Q: What does DFT-r2SCAN give for Mg15Hf48ZnN16 in Fmm2?
A: The shear modulus of elasticity is 79 GPa and the Young modulus is 196 GPa.

Q: What does DFT-r2SCAN give for Gd3Si2O8Br in Ima2?
A: The shear modulus of elasticity is 53 GPa and the Young modulus is 137 GPa.

Q: What does DFT-r2SCAN give for Ag8Hg3RhGe4Te8S8 in P1?
A: The shear modulus of elasticity is 14 GPa and the Young modulus is 39 GPa.

Q: What does DFT-r2SCAN give for stannite Cu2ZnSiTe4 in I-42m?
A: The shear modulus of elasticity is 28 GPa and the Young modulus is 72 GPa.

Task: estimate the DFT-r2SCAN result for NaBa16Cu31O32 in C2/m.
Answer: shear modulus of elasticity 22 GPa and Young modulus 61 GPa

Task: estimate the r2SCAN+U result for Pb2Mn2CrO9 in P-1.
Answer: shear modulus of elasticity 34 GPa and Young modulus 88 GPa

Q: What does DFT-PBEsol give for Hf3Ge in P4_2/n?
A: The shear modulus of elasticity is 64 GPa and the Young modulus is 166 GPa.

Q: What does r2SCAN+rVV10 give for Cu2InBS4 in I-4?
A: The shear modulus of elasticity is 39 GPa and the Young modulus is 103 GPa.